compound	case	functional	remark	potential energy relative to the slab at rest and the projectile at infinity [eV]
1L-WSe2	one impact of a neutral 35 eV Ar atom, incident along the normal, aimed at a point 0.1 Å from the highest atom, which is Se, on a line that passes 0.10 Å from Se at the top and 1.81 Å from W 1.7 Å below the top, slab at 0 K, at the moment of the greatest force on the projectile	PBEsol on r²SCAN geometries	not checked against measurements; one trajectory, not a mean	22.80